{"formula": "MgLaCu2P2", "sg": "P-3m1", "xc": "DFT (PBEsol)", "mean atomic volume [A^3/atom]": 17}